First-principles data

r²SCAN predicts that W3MoO8 in P1 (no spin) has a volume of 11.0 Å³ per atom.

r²SCAN predicts that tetragonal LaFe$_4$Al$_8$ in I4/mmm has a volume of 15.3 Å³ per atom.